DFT results

[PET-MAD-S 1.6 (machine-learned potential)] ScInN2 in I41/amd: formation enthalpy = -1.06 eV per atom
[HSE06+D3(BJ)] HgF2 in Fm-3m (remark: doubtful: it includes the strain energy of another functional's geometry): formation enthalpy = -1.50 eV per atom; vs experiment: formation enthalpy -422.6 kJ/mol (fluorite (C1), 298.15 K)
[MACE-MPA-0 (machine-learned potential)] PbZrO4 in I4_1md, #109: formation enthalpy = -2.19 eV per atom
[optB86b-vdW] ZnSrSi in P6_3/mmc, #194: formation enthalpy = -0.48 eV per atom
[PBEsol] ZrHfSiP in R3m, #160: formation enthalpy = -0.96 eV per atom
[HSE06] Sc3MgO in Pm-3m: formation enthalpy = -1.26 eV per atom
[MACE-MPA-0 (machine-learned potential)] AuNiIr4 in P4/mmm, #123: formation enthalpy = 0.15 eV per atom
[PBEsol] CdTiN2 in R-3m: formation enthalpy = -0.65 eV per atom
[SCAN+rVV10] Tb2LaK3S6 in C2/m, #12 (remark: doubtful: it includes the strain energy of another functional's geometry): formation enthalpy = -2.22 eV per atom
[r²SCAN+SOC] NbMoSi4 in P4/mmm: formation enthalpy = -0.44 eV per atom
[r²SCAN+SOC] GaBAsSb in Pmm2, #25 (remark: doubtful: it includes the strain energy of another functional's geometry): formation enthalpy = 0.10 eV per atom
[PET-OMat-S (machine-learned potential)] SrMgAg2Si2 in P-3m1: formation enthalpy = -0.21 eV per atom
[r2SCAN] AuKCsP in P2_1/m, #11: formation enthalpy = -0.58 eV per atom
[r2SCAN] LiTiNO in P-6m2: formation enthalpy = -2.19 eV per atom
[HSE06] SnCdS2 in R-3m, #166: formation enthalpy = -0.49 eV per atom
[WC] Hf3Mo2Pd in P4/mmm (remark: doubtful: it includes the strain energy of another functional's geometry): formation enthalpy = -0.30 eV per atom
[r²SCAN+rVV10] HfSTe in P-6m2, #187: formation enthalpy = -1.17 eV per atom
[r2SCAN] Ga4Pb3CdO10 in P1, #1: formation enthalpy = -1.62 eV per atom
[PET-OMat-S+D3(BJ) (machine-learned potential)] InSbS3 in Cmc2_1, #36: formation enthalpy = -0.49 eV per atom
[PBEsol] NiZr3 in P4/mmm, #123: formation enthalpy = -0.21 eV per atom
[RPA@r²SCAN] GaPtHfLi in F-43m, #216: formation enthalpy = -0.85 eV per atom
[r2SCAN] RbSr2O6At in R-3: formation enthalpy = -1.78 eV per atom
[PET-OMat-S (machine-learned potential)] RuNi5Nb4Ti2 in I4mm, #107: formation enthalpy = -0.23 eV per atom
[PBEsol] ordered In0.25Al0.75P0.5Sb0.5 in Amm2, #38: formation enthalpy = -0.22 eV per atom